Relaxed structures from a DFT study of these cases:
- an N vacancy with added 2 H near the interface of Al2SiO5 on GaN(0001)
- an N vacancy near the interface of Al2SiO5 on GaN(0001)

They can include metastable forms and reference structures, such as a clean host or a free molecule. Learned potentials proposed many of the starting structures, and made any amorphous part.

A periodic cell (Al30Ga75H6N74O76Si15, charge +2, net moment 1 μB), relaxed in r2SCAN:
276
Lattice="11.4785 0 0 -0.4415 11.47 0 0.5053 -0.5656 23.5528" pbc="T T T"
N 3.583 0.925 0.025
N 0.978 10.138 0.034
N 0.454 1.666 0.069
N 2.667 3.968 0.072
N 8.044 5.544 0.064
N 10.261 7.835 0.052
N 7.22 8.595 0.066
N 9.371 10.865 0.089
Ga 5.373 1.499 0.504
Ga 3.598 7.536 0.54
Ga 8.463 0.706 0.565
Ga 7.543 3.743 0.588
Ga 4.475 4.519 0.581
Ga 1.378 5.3 0.601
Ga 9.849 5.999 0.601
Ga 6.671 6.818 0.636
Ga 0.564 8.329 0.646
Ga 5.826 9.812 0.591
Ga 2.8 10.557 0.592
Ga 2.236 2.192 0.685
Ga 10.688 3.01 0.673
Ga 8.927 9.072 0.732
Ga -0.341 11.375 0.724
N 8.467 0.677 2.517
N 5.393 1.443 2.479
N 7.583 3.738 2.535
N 4.5 4.493 2.545
N 3.603 7.556 2.531
N 5.837 9.873 2.543
N 2.287 2.186 2.607
N 10.681 2.978 2.603
N 1.407 5.29 2.554
N 9.81 6.03 2.557
N 6.711 6.803 2.584
N 0.548 8.327 2.579
N 8.937 9.092 2.643
N 2.749 10.614 2.554
N -0.355 11.371 2.638
Ga 6.706 0.179 3.181
Ga 3.638 0.919 3.193
Ga 0.522 1.694 3.244
Ga 8.903 2.463 3.186
Ga 5.819 3.225 3.171
Ga 2.734 3.997 3.176
Ga 11.131 4.767 3.211
Ga 8.036 5.526 3.19
Ga 4.935 6.285 3.17
Ga 1.869 7.053 3.217
Ga 10.262 7.806 3.226
Ga 7.15 8.584 3.212
Ga 4.066 9.334 3.181
Ga 0.996 10.107 3.232
Ga 9.347 10.883 3.241
N 6.722 0.17 5.141
N 8.92 2.452 5.138
N 5.834 3.222 5.129
N 2.74 3.987 5.134
N 8.044 5.521 5.146
N 4.952 6.285 5.129
N 4.073 9.344 5.149
N 3.634 0.923 5.159
N 0.532 1.688 5.184
N 11.138 4.752 5.152
N 1.867 7.048 5.161
N 10.256 7.817 5.173
N 7.157 8.585 5.165
N 0.988 10.109 5.181
N 9.359 10.877 5.182
Ga 11.571 -0.098 5.817
Ga 8.484 0.679 5.802
Ga 5.402 1.444 5.769
Ga 2.302 2.209 5.776
Ga 10.685 2.97 5.778
Ga 7.603 3.733 5.761
Ga 4.506 4.506 5.751
Ga 1.425 5.261 5.777
Ga 9.816 6.026 5.775
Ga 6.71 6.798 5.776
Ga 3.639 7.554 5.777
Ga 0.548 8.322 5.803
Ga 8.922 9.088 5.807
Ga 5.835 9.854 5.789
Ga 2.751 10.606 5.812
N 5.409 1.446 7.734
N 2.298 2.204 7.748
N 10.695 2.963 7.73
N 7.62 3.73 7.718
N 4.51 4.507 7.704
N 1.433 5.253 7.727
N 9.835 6.014 7.718
N 6.717 6.802 7.741
N 3.65 7.551 7.727
N 0.559 8.318 7.745
N 11.566 -0.102 7.77
N 8.498 0.674 7.764
N 8.93 9.085 7.772
N 5.843 9.853 7.755
N 2.751 10.608 7.803
Ga 3.637 0.939 8.303
Ga 5.841 3.256 8.315
Ga 8.062 5.53 8.312
Ga 1.889 7.038 8.348
Ga 6.732 0.167 8.35
Ga 0.522 1.681 8.366
Ga 8.946 2.462 8.371
Ga 2.76 3.997 8.356
Ga 11.154 4.736 8.352
Ga 4.955 6.274 8.383
Ga 10.269 7.797 8.353
Ga 7.167 8.576 8.402
Ga 4.081 9.313 8.384
Ga 0.964 10.098 8.441
Ga 9.368 10.86 8.437
O 3.702 1.191 10.223
N 8.082 5.547 10.248
N 6.71 0.187 10.325
N 0.52 1.682 10.335
N 5.865 3.289 10.258
N 2.77 4.014 10.324
N 11.177 4.711 10.324
N 4.971 6.236 10.347
N 1.911 7.015 10.284
N 10.263 7.742 10.29
N 4.221 9.165 10.342
N 8.963 2.474 10.353
N 7.172 8.577 10.402
N 0.782 10.037 10.355
N 9.299 10.864 10.423
Ga 5.462 1.524 10.838
Ga 7.63 3.799 10.835
H 3.543 9.834 10.77
Ga 2.261 2.268 10.886
Ga 1.448 5.272 10.922
Ga 9.842 5.988 10.872
Ga 6.73 6.758 10.923
Ga 0.547 8.235 10.868
Ga 5.882 9.879 10.939
Ga 8.47 0.714 10.988
Ga 10.722 2.961 10.996
Ga 4.531 4.491 10.994
Ga 8.974 9.014 11.028
Ga 11.492 -0.091 11.087
Ga 3.641 7.445 11.076
Ga 2.083 10.841 11.711
H 9.111 8.739 12.535
O 5.555 1.843 12.682
O 7.646 3.848 12.691
O 9.855 5.574 12.73
O 6.846 6.38 12.722
O 0.78 7.894 12.694
O 2.341 2.228 12.76
O 1.279 5.303 12.839
O 8.294 1.054 12.876
O 4.279 4.146 12.861
O 3.556 7.128 12.874
O 5.596 10.395 12.867
O 10.957 0.291 13.035
O 11.213 2.986 12.963
H 4.763 10.911 13.049
Al 0.786 1.495 13.391
Al 7.147 2.316 13.38
Al 3.976 2.107 13.513
Al 11.231 4.7 13.463
Al 8.237 5.425 13.514
Al 2.154 6.591 13.715
O 3.893 0.387 13.946
Al 9.432 0.232 14.006
O 1.474 9.928 14.022
Si 0.507 8.644 14.091
O 7.982 10.104 14.057
Al 6.344 6.962 14.341
Si 6.337 10.038 14.347
Si 4.301 4.642 14.399
O 10.501 8.847 14.532
O 8.122 7.05 14.649
O 5.87 8.563 14.697
Si 2.33 11.077 14.776
O 5.552 5.493 14.904
Al 8.827 8.642 14.852
O 1.574 0.84 14.966
O 8.66 4.518 14.968
O 3.012 5.482 15.042
O 6.975 2.434 15.053
O 3.988 3.102 15.054
O 1.159 7.442 15.053
O 11.214 5.165 15.223
O 6.397 -0.342 15.415
O 9.724 0.911 15.561
Si 9.784 4.777 16.012
O 3.074 10.396 16.002
Al 0.16 6.67 16.428
O 8.736 9.31 16.419
Si 6.548 2.562 16.543
Al 1.141 0.923 16.749
O 1.569 2.849 16.722
Al 3.462 2.462 16.825
O 10.115 3.404 16.849
O 0.403 10.642 16.81
O 5.178 1.696 16.863
Al 3.113 5.455 16.863
O 9.814 6.18 16.925
Al 6.17 0.015 17.073
Al 9.438 1.409 17.185
O 6.598 3.972 17.251
O 1.523 5.962 17.354
O 7.506 1.424 17.462
O 2.744 0.935 17.579
O 3.887 4.032 17.641
O 3.853 6.894 17.639
O 0.248 8.012 17.638
Al 11.685 3.212 17.719
Al 2.958 10.761 17.675
O 6.713 6.887 17.765
Si 8.313 9.689 17.882
O 6.716 10.097 17.914
O 11.275 1.41 17.977
Si 0.463 9.58 18
Al 8.451 6.726 18.222
O 9.378 -0.235 18.28
O 4.532 11.005 18.337
Al 2.076 7.456 18.386
O 2.105 9.353 18.371
Si 5.298 7.012 18.532
Al 5.49 4.127 18.598
O 8.659 8.403 18.795
O 9.103 2.517 19.079
O 11.32 4.105 19.149
O 8.808 5.257 19.177
Al 10.756 0.172 19.312
O 5.003 8.383 19.344
Al 5.606 10.056 19.346
O 11.183 10.177 19.259
Al 7.493 1.766 19.442
O 5.271 5.645 19.473
O 6.119 2.821 19.593
Si 9.724 4.018 19.556
O 2.03 6.984 19.998
O 7.164 0.116 20.079
O 10.628 0.933 20.947
O 10.057 3.723 21.179
O 5.378 10.048 21.163
O 1.687 -0.372 21.288
O 7.715 2.144 21.274
O 1.393 2.564 21.281
O 2.307 4.729 21.257
O 9.356 7.25 21.299
O 4.587 2.623 21.411
O 6.621 4.523 21.438
O 0.253 6.008 21.432
Si 2.375 6.362 21.446
O 6.334 7.495 21.354
O 2.912 9.082 21.351
O 8.046 9.804 21.352
Si 6.205 2.978 21.533
Al 0.427 4.218 21.511
O 4.006 6.707 21.476
Al 4.576 8.461 21.536
O 0.217 8.627 21.451
Al 5.607 5.908 21.551
Si 6.797 10.783 21.566
Al 9.432 2.123 21.694
Al 7.916 8.095 21.737
Al 0.812 1 21.777
Al 3.021 3.214 21.783
Si 10.847 7.299 21.849
Si 1.491 9.595 21.811
H 4.044 0.358 22.556
H 8.501 4.992 22.596
H 9.869 10.228 22.623
N 7.204 -0.329 23.295
N 2.282 6.521 23.341
N 6.303 2.7 23.398
N 9.442 1.926 23.519
N 11.65 4.158 23.464
N 5.442 5.721 23.531
N 4.61 8.736 23.5

A periodic cell (Al30Ga75H6N74O76Si15, charge +5), relaxed in HSE06:
276
Lattice="11.4785 0 0 -0.4415 11.47 0 0.5053 -0.5656 23.5528" pbc="T T T"
N 4.928 6.301 0.008
N 3.572 0.944 0.059
N 0.455 1.688 0.102
N 2.672 3.986 0.097
N 8.046 5.559 0.084
N 10.259 7.853 0.078
N 7.211 8.613 0.091
N 0.97 10.155 0.07
N 9.363 10.883 0.105
Ga 5.369 1.515 0.494
Ga 3.586 7.551 0.541
Ga 8.452 0.722 0.551
Ga 7.549 3.757 0.586
Ga 4.479 4.528 0.584
Ga 1.387 5.325 0.612
Ga 9.845 6.021 0.619
Ga 6.668 6.83 0.635
Ga 5.819 9.834 0.59
Ga 2.788 10.576 0.612
Ga 2.229 2.219 0.705
Ga 10.688 3.03 0.69
Ga 0.56 8.344 0.658
Ga 8.924 9.091 0.737
Ga -0.353 11.399 0.736
N 8.458 0.704 2.522
N 5.384 1.471 2.488
N 7.578 3.759 2.549
N 2.275 2.218 2.639
N 10.676 3.002 2.63
N 4.492 4.51 2.563
N 1.402 5.313 2.58
N 9.804 6.056 2.586
N 6.706 6.819 2.594
N 3.595 7.583 2.572
N 0.536 8.352 2.601
N 5.824 9.897 2.574
N 2.741 10.639 2.604
N 8.934 9.119 2.659
N -0.369 11.403 2.66
Ga 6.7 0.217 3.162
Ga 3.632 0.963 3.182
Ga 8.896 2.489 3.185
Ga 5.816 3.25 3.17
Ga 2.727 4.027 3.185
Ga 11.124 4.791 3.218
Ga 8.03 5.545 3.19
Ga 4.934 6.299 3.152
Ga 1.847 7.077 3.215
Ga 10.254 7.831 3.234
Ga 7.15 8.597 3.187
Ga 4.06 9.355 3.177
Ga 0.967 10.13 3.221
Ga 9.334 10.912 3.24
Ga 0.511 1.721 3.257
N 6.716 0.226 5.143
N 4.949 6.299 5.13
N 3.621 0.984 5.179
N 0.521 1.717 5.223
N 8.911 2.49 5.155
N 5.823 3.251 5.15
N 2.725 4.026 5.17
N 11.124 4.781 5.175
N 8.03 5.551 5.162
N 1.831 7.08 5.179
N 10.253 7.849 5.201
N 7.16 8.6 5.154
N 0.949 10.141 5.191
N 9.344 10.912 5.202
N 4.06 9.377 5.267
Ga 3.607 7.512 5.715
Ga 5.9 9.908 5.705
Ga 2.684 10.69 5.718
Ga 11.546 -0.064 5.828
Ga 8.48 0.726 5.797
Ga 5.393 1.484 5.768
Ga 2.28 2.258 5.785
Ga 10.669 3.006 5.785
Ga 7.592 3.766 5.761
Ga 4.499 4.53 5.755
Ga 1.399 5.295 5.788
Ga 9.801 6.054 5.771
Ga 6.7 6.822 5.768
Ga 0.532 8.363 5.822
Ga 8.914 9.117 5.792
N 7.596 3.762 7.737
N 4.495 4.551 7.73
N 9.816 6.053 7.726
N 3.621 7.561 7.726
Ga 4.079 9.365 7.744
N 5.866 9.902 7.732
N 11.559 -0.078 7.824
N 8.481 0.715 7.773
N 5.382 1.479 7.778
N 2.282 2.24 7.817
N 10.681 3.002 7.758
N 1.413 5.312 7.756
N 6.689 6.838 7.75
N 0.553 8.392 7.806
N 8.895 9.121 7.766
N 2.716 10.664 7.801
Ga 3.62 0.974 8.267
Ga 5.822 3.3 8.32
Ga 8.042 5.565 8.306
Ga 10.236 7.84 8.328
Ga 6.726 0.208 8.351
Ga 0.486 1.718 8.382
Ga 8.925 2.502 8.371
Ga 2.742 4.061 8.355
Ga 11.132 4.784 8.359
Ga 4.943 6.314 8.4
Ga 1.863 7.089 8.384
Ga 7.148 8.596 8.4
Ga 9.334 10.885 8.413
Ga 0.965 10.157 8.476
H 3.744 9.432 9.918
N 8.051 5.58 10.245
N 6.693 0.202 10.328
N 5.807 3.303 10.289
N 2.744 4.063 10.336
N 11.154 4.768 10.338
N 1.888 7.105 10.335
N 10.241 7.832 10.251
O 3.619 0.993 10.44
N 0.474 1.701 10.379
N 8.932 2.503 10.364
N 4.914 6.312 10.381
N 7.094 8.613 10.41
N 9.285 10.875 10.407
N 0.97 10.218 10.578
Ga 5.473 1.542 10.841
Ga 2.181 2.351 10.85
Ga 7.604 3.831 10.844
Ga 9.814 6.065 10.866
Ga 6.703 6.78 10.935
Ga 0.502 8.326 10.903
N 3.97 9.428 10.911
Ga 8.467 0.737 10.979
Ga 10.674 3.027 11.006
Ga 4.497 4.535 11.012
Ga 1.408 5.343 10.952
Ga 8.925 9.038 11.023
Ga 5.858 9.919 11.012
Ga 11.43 -0.051 11.067
Ga 3.583 7.467 11.206
Ga 2.634 10.759 11.391
H 9.147 8.791 12.537
O 0.352 7.818 12.636
O 2.19 2.181 12.702
O 7.559 3.8 12.692
O 9.767 5.603 12.694
O 6.815 6.351 12.71
O 5.526 1.599 12.753
H 5.91 -0.086 12.945
O 11.04 0.348 12.95
O 8.323 1.006 12.891
O 4.252 3.947 12.859
O 1.264 5.294 12.864
O 5.824 10.464 12.891
O 11.107 3.081 12.983
O 3.561 7.007 12.95
O 3.356 0.019 13.149
Al 3.86 2.024 13.367
Al 7.165 2.264 13.418
Al 0.64 1.685 13.488
Al 11.148 4.804 13.467
Al 8.186 5.382 13.537
Al 2.304 6.328 13.874
O 1.058 9.859 13.947
Al 9.491 0.182 14.002
Si 0.432 8.39 14.099
O 8.139 10.003 14.128
Al 6.286 6.893 14.33
Si 4.368 4.408 14.429
Si 6.472 9.98 14.377
Si 2.064 10.973 14.495
O 5.881 8.532 14.605
O 8.038 6.952 14.693
O 5.594 5.333 14.822
O 1.562 0.868 14.857
O 8.744 4.439 14.909
O 4.007 2.841 14.992
O 1.387 7.374 14.977
O 10.588 8.141 14.98
Al 8.856 8.457 15.018
O 6.993 2.409 15.071
O 3.081 5.225 15.091
O 11.202 5.221 15.21
O 6.076 11.084 15.423
O 9.862 0.891 15.52
O 3.099 10.55 15.604
Si 9.797 4.754 16.019
Al 11.549 6.773 16.333
O 8.752 9.309 16.474
Si 6.628 2.529 16.583
Al 1.193 0.909 16.712
O 1.62 2.798 16.712
O 0.474 10.622 16.672
Al 3.543 2.362 16.836
O 10.169 3.369 16.812
O 5.278 1.651 16.909
Al 3.078 5.35 16.923
O 9.757 6.135 16.933
Al 6.311 -0.019 17.092
Al 9.531 1.36 17.174
O 6.646 3.945 17.268
O 1.488 5.973 17.264
O 7.617 1.398 17.445
Al 3.034 10.672 17.353
O 2.815 0.838 17.459
O 3.931 3.943 17.621
O 3.866 6.796 17.616
O 0.237 8.022 17.617
Al 0.248 3.194 17.701
O 6.72 6.84 17.793
O 11.331 1.381 17.945
Si 0.546 9.585 17.894
Si 8.374 9.654 17.961
O 6.791 10.085 17.987
O 2.201 9.288 18.101
O 4.555 10.856 18.141
O 9.468 -0.276 18.312
Al 8.453 6.669 18.267
Al 2.066 7.411 18.323
Si 5.289 6.954 18.535
Al 5.528 4.095 18.614
O 8.702 8.344 18.829
O 9.167 2.494 19.103
O 11.357 4.091 19.114
O 8.838 5.219 19.216
O 11.38 10.245 19.18
Al 10.85 0.167 19.326
O 4.984 8.33 19.32
Al 5.556 9.997 19.311
Al 7.555 1.769 19.489
O 5.255 5.6 19.484
O 6.169 2.811 19.616
Si 9.783 3.998 19.564
O 2.041 6.984 19.95
O 7.128 0.141 20.09
O 10.677 0.929 20.955
O 5.346 10.034 21.126
O 10.13 3.723 21.186
O 1.715 -0.356 21.341
O 7.756 2.168 21.299
O 1.42 2.584 21.323
O 2.299 4.751 21.284
O 9.353 7.248 21.345
O 8.012 9.8 21.348
O 4.607 2.679 21.416
Si 2.338 6.393 21.43
O 6.31 7.5 21.385
O 2.877 9.036 21.384
Si 6.23 3 21.536
O 6.633 4.546 21.464
O 0.309 6.059 21.467
O 3.985 6.706 21.492
O 0.184 8.671 21.48
Si 6.762 10.777 21.545
Al 0.458 4.239 21.565
Al 5.588 5.91 21.571
Al 4.558 8.453 21.56
Al 9.478 2.131 21.699
Al 0.844 1.021 21.808
Al 3.04 3.247 21.801
Al 7.901 8.095 21.752
Si 1.48 9.605 21.844
Si 10.847 7.324 21.875
H 4.014 0.371 22.593
H 8.505 5.01 22.618
H 9.871 10.242 22.641
N 7.184 -0.328 23.289
N 6.311 2.711 23.409
N 2.281 6.542 23.369
N 9.451 1.94 23.531
N 11.652 4.184 23.504
N 4.598 8.758 23.529

A periodic cell (Al30Ga75H6N74O76Si15, charge +3), relaxed in HSE06:
276
Lattice="11.4785 0 0 -0.4415 11.47 0 0.5053 -0.5656 23.5528" pbc="T T T"
N 3.58 0.93 0.042
N 4.936 6.29 -0.002
N 0.453 1.67 0.084
N 2.67 3.969 0.09
N 8.045 5.547 0.08
N 10.263 7.839 0.072
N 7.221 8.598 0.087
N 0.978 10.142 0.055
N 9.37 10.869 0.104
Ga 5.371 1.502 0.508
Ga 3.598 7.543 0.548
Ga 8.463 0.711 0.565
Ga 7.545 3.745 0.591
Ga 4.476 4.521 0.59
Ga 1.385 5.305 0.615
Ga 9.847 6.006 0.618
Ga 6.672 6.819 0.647
Ga 5.827 9.818 0.596
Ga 2.798 10.563 0.606
Ga 2.234 2.195 0.699
Ga 10.686 3.012 0.682
Ga 0.565 8.334 0.658
Ga 8.929 9.077 0.744
Ga -0.343 11.379 0.735
N 8.465 0.681 2.522
N 5.389 1.446 2.487
N 7.582 3.739 2.542
N 3.6 7.56 2.544
N 2.283 2.189 2.624
N 10.68 2.979 2.614
N 4.497 4.494 2.555
N 1.406 5.293 2.571
N 9.809 6.034 2.575
N 6.709 6.803 2.595
N 0.547 8.331 2.594
N 5.834 9.876 2.552
N 2.747 10.617 2.57
N 8.937 9.095 2.657
N -0.357 11.374 2.652
Ga 6.703 0.183 3.177
Ga 3.635 0.922 3.199
Ga 8.901 2.466 3.187
Ga 5.818 3.226 3.171
Ga 2.732 3.999 3.182
Ga 11.13 4.768 3.216
Ga 8.034 5.526 3.193
Ga 4.932 6.285 3.168
Ga 1.865 7.057 3.224
Ga 10.263 7.809 3.235
Ga 7.147 8.585 3.209
Ga 4.064 9.336 3.183
Ga 0.993 10.11 3.239
Ga 9.345 10.887 3.245
Ga 0.518 1.695 3.252
N 6.717 0.174 5.141
N 8.918 2.456 5.144
N 5.829 3.222 5.133
N 2.734 3.987 5.147
N 4.947 6.282 5.13
N 3.627 0.924 5.173
N 0.527 1.686 5.199
N 11.134 4.75 5.163
N 8.041 5.522 5.152
N 1.857 7.053 5.174
N 10.259 7.819 5.187
N 7.154 8.582 5.163
N 4.067 9.345 5.16
N 0.983 10.113 5.195
N 9.356 10.879 5.193
Ga 4.502 4.504 5.747
Ga 11.567 -0.099 5.822
Ga 8.476 0.684 5.791
Ga 5.397 1.446 5.763
Ga 2.296 2.209 5.779
Ga 10.681 2.97 5.778
Ga 7.598 3.734 5.756
Ga 1.419 5.264 5.776
Ga 9.812 6.026 5.771
Ga 6.704 6.795 5.766
Ga 3.634 7.549 5.765
Ga 0.546 8.331 5.816
Ga 8.916 9.085 5.794
Ga 5.837 9.856 5.769
Ga 2.745 10.608 5.812
N 5.399 1.447 7.734
N 10.692 2.961 7.741
N 7.612 3.729 7.718
N 4.501 4.5 7.706
N 1.424 5.259 7.732
N 9.831 6.015 7.721
N 6.707 6.796 7.736
N 3.642 7.536 7.718
N 5.848 9.853 7.739
N 11.558 -0.107 7.794
N 8.484 0.68 7.756
N 2.287 2.2 7.766
N 0.558 8.341 7.777
N 8.92 9.078 7.762
N 2.748 10.603 7.824
Ga 6.72 0.167 8.332
Ga 3.635 0.939 8.297
Ga 5.835 3.254 8.309
Ga 2.75 4.002 8.346
Ga 11.147 4.738 8.345
Ga 8.055 5.528 8.298
Ga 1.883 7.042 8.343
Ga 10.261 7.799 8.34
Ga 4.096 9.295 8.327
Ga 0.511 1.679 8.366
Ga 8.937 2.465 8.359
Ga 4.948 6.264 8.372
Ga 7.16 8.567 8.38
Ga 9.339 10.855 8.398
Ga 0.965 10.117 8.47
O 3.687 1.175 10.232
N 8.076 5.542 10.236
N 6.686 0.184 10.314
N 8.959 2.475 10.345
N 5.854 3.285 10.258
N 2.747 4.017 10.324
N 11.171 4.708 10.324
N 4.955 6.226 10.344
N 1.892 7.036 10.284
N 10.258 7.75 10.282
N 4.248 9.138 10.296
N 0.507 1.656 10.366
N 7.158 8.559 10.384
N 9.239 10.851 10.385
N 0.792 10.102 10.462
H 3.598 9.865 10.581
Ga 5.451 1.526 10.836
Ga 2.251 2.27 10.846
Ga 7.622 3.798 10.828
Ga 1.433 5.287 10.92
Ga 9.831 5.989 10.853
Ga 6.719 6.743 10.908
Ga 0.521 8.244 10.879
Ga 5.895 9.873 10.92
Ga 11.386 -0.086 11.011
Ga 8.437 0.723 10.956
Ga 10.712 2.967 10.993
Ga 4.514 4.48 10.986
Ga 8.945 8.999 11.001
Ga 3.63 7.434 11.063
Ga 2.252 10.656 11.725
H 9.107 8.772 12.515
O 5.55 1.821 12.687
O 2.284 2.016 12.703
O 7.645 3.83 12.681
O 9.843 5.596 12.71
O 6.844 6.362 12.702
O 0.789 7.916 12.697
O 1.264 5.325 12.838
O 11.06 0.314 12.937
O 8.33 1.047 12.852
O 4.193 4.083 12.85
O 3.535 7.143 12.86
O 5.611 10.386 12.856
O 11.197 3.033 13
H 4.795 10.912 13.043
Al 7.158 2.297 13.377
Al 0.715 1.601 13.502
Al 3.951 2.084 13.5
Al 11.209 4.753 13.473
Al 8.234 5.416 13.501
Al 2.141 6.612 13.718
Al 9.479 0.198 13.945
O 3.862 0.382 13.969
O 1.404 10.005 13.96
O 7.994 10.103 14.034
Si 0.487 8.672 14.084
Al 6.338 6.94 14.317
Si 6.351 10.028 14.339
Si 4.264 4.617 14.385
O 10.474 8.889 14.482
O 8.116 7.033 14.625
O 5.891 8.549 14.662
O 5.533 5.462 14.842
Al 8.812 8.624 14.838
Si 2.286 11.09 14.791
O 8.704 4.516 14.939
O 1.539 0.867 14.989
O 7.006 2.423 15.048
O 3.95 3.081 15.039
O 3.003 5.485 15.036
O 1.142 7.484 15.049
O 11.229 5.189 15.229
O 6.404 -0.366 15.413
O 9.809 0.894 15.484
Si 9.799 4.777 16.011
O 3.02 10.344 15.975
Al 0.168 6.684 16.449
O 8.709 9.295 16.395
Si 6.584 2.558 16.541
Al 1.165 0.932 16.788
Al 3.488 2.462 16.831
O 1.58 2.839 16.76
O 10.122 3.388 16.82
O 0.432 10.651 16.827
O 5.214 1.699 16.857
Al 3.132 5.466 16.866
O 9.821 6.172 16.926
Al 6.204 0.014 17.072
Al 9.47 1.355 17.119
O 6.624 3.967 17.245
O 1.546 5.99 17.349
O 7.554 1.421 17.436
O 2.789 0.923 17.553
O 3.916 4.039 17.618
O 3.873 6.897 17.644
O 0.248 8.026 17.646
Al 2.974 10.736 17.648
Al 11.672 3.205 17.721
O 6.729 6.881 17.775
Si 8.324 9.675 17.866
O 6.737 10.103 17.922
O 11.267 1.405 17.966
Si 0.481 9.585 18.016
O 9.409 -0.251 18.234
Al 8.462 6.72 18.234
O 4.549 10.983 18.302
Al 2.1 7.458 18.402
O 2.12 9.347 18.374
Si 5.315 7.009 18.541
Al 5.517 4.131 18.594
O 8.686 8.4 18.776
O 9.114 2.529 19.12
O 11.315 4.116 19.127
O 8.823 5.264 19.192
Al 10.749 0.176 19.314
O 5.024 8.381 19.343
Al 5.615 10.054 19.344
O 11.205 10.201 19.265
Al 7.511 1.779 19.461
O 5.279 5.642 19.47
O 6.127 2.821 19.592
Si 9.738 4.026 19.57
O 2.035 6.981 20.009
O 7.178 0.122 20.084
O 10.634 0.939 20.947
O 10.086 3.736 21.191
O 5.377 10.053 21.157
O 1.692 -0.369 21.317
O 7.713 2.152 21.29
O 1.397 2.572 21.308
O 2.304 4.734 21.287
O 9.363 7.262 21.323
O 4.591 2.637 21.418
O 6.611 4.529 21.449
O 6.33 7.499 21.379
O 2.91 9.078 21.375
O 8.039 9.801 21.363
Si 6.205 2.986 21.546
O 0.273 6.022 21.462
Si 2.367 6.369 21.464
O 4.004 6.71 21.49
O 0.22 8.634 21.474
Al 0.438 4.227 21.559
Al 5.602 5.915 21.578
Al 4.577 8.466 21.556
Si 6.794 10.783 21.569
Al 9.439 2.136 21.689
Al 0.815 1.005 21.791
Al 3.026 3.221 21.801
Al 7.915 8.095 21.76
Si 1.493 9.598 21.835
Si 10.853 7.307 21.87
H 4.035 0.362 22.576
H 8.505 4.998 22.614
H 9.87 10.227 22.64
N 7.202 -0.328 23.3
N 6.303 2.703 23.409
N 2.285 6.526 23.36
N 9.444 1.931 23.519
N 11.652 4.165 23.496
N 4.61 8.745 23.517
